Simulation summary

Crystal & Space group & Method & Remark & Top optical phonon [cm-1] \\
\hline
LiLuNiGe & F-43m & DFT (PBEsol) & without LO-TO splitting & 408 \\
Al5NP3As & Imm2 & DFT (PBEsol) & without LO-TO splitting & 514 \\
NbZr$_2$HfN$_4$ & No. 166 & DFT (PBEsol) & without LO-TO splitting & 533 \\
ZnScY$_2$ & No. 99 & DFT (PBEsol) & without LO-TO splitting & 183 \\
Ag$_4$Au$_5$Pt & No. 123 & EAM (force field) & without LO-TO splitting & 155 \\
Ni$_7$W$_6$ & No. 166 & SevenNet-0 (machine-learned potential) & without LO-TO splitting & 393 \\
Cr8Co & I4/mmm & SevenNet-l3i5 (machine-learned potential) & without LO-TO splitting & 283 \\
NiRhY$_4$ & No. 15 & PET-OMat-S (machine-learned potential) & without LO-TO splitting & 177 \\
Mo$_5$S$_3$Se$_7$ & No. 8 & PET-OMAD-S+D3(BJ) (machine-learned potential) & without LO-TO splitting & 425 \\
BiZnMg & No. 12 & rVV10 & without LO-TO splitting & 210 \\
Al$_5$Ni$_2$RuTi$_2$ & No. 123 & MACE-MPA-0 (machine-learned potential) & without LO-TO splitting & 353 \\
GaMn$_2$W & No. 123 & r2SCAN meta-GGA & doubtful; without LO-TO splitting & 245 \\
ZrScMg & No. 129 & PET-OMat-S (machine-learned potential) & without LO-TO splitting & 248 \\
Hg$_2$CdSeTe$_2$ & No. 36 & PET-MAD-S 1.6 (machine-learned potential) & without LO-TO splitting & 175 \\
RhZrSc$_4$ & No. 12 & PET-OMat-S (machine-learned potential) & without LO-TO splitting & 254 \\
TiW4 & I4/m & PET-MAD-S 1.6 (machine-learned potential) & without LO-TO splitting & 269 \\